DFT results

Formula; Space group; Theory; G0W0 electron lifetime at 2 eV [fs]; Single-shot GW inelastic MFP of excited electrons at 2 eV [nm]; Single-shot GW inelastic MFP of excited electrons at 5 eV [nm]; Quasihole lifetime at 2 eV from one-shot GW [fs]; Hole IMFP at 2 eV (G0W0) [nm]
SrAuAs; P63/mmc; G0W0@r2SCAN; 14.3; 7.1; 1.8; 11.8; 6.0